First-principles data

Task: estimate the anisotropic Eliashberg theory in r2SCAN result for Zr2GeAs3 in P-4m2.
Answer: superconducting temperature by anisotropic Eliashberg theory in r2SCAN 1.2 K

Task: estimate the r2SCAN with the gap of HSE06, with independent particles result for KTlSe in P21/m.
Answer: film's extinction coefficient k at 193 nm 1.44 and film's refractive index n at 193 nm 1.27